First-principles data

Formula	System	Functional	Remark	¹⁷⁷Hf isotropic hyperfine parameter a_iso [MHz]	Axial part (A∥ − A_iso)/2 of the ¹⁷⁷Hf hyperfine tensor [MHz]
m-hafnia	W–vacancy complex (WHf–VO), charge 0, spin 1, on the O site with 4 Hf at a mean 2.20 Å, about C1 symmetry, nucleus: Hf with 6 O at 2.02 to 2.24 Å, 3.36 Å from the atom with the most spin	r2SCAN on HSE06 geometries	hardly checked against measurements for such a metal; the isotropic part lacks core polarization	-10.1	-0.51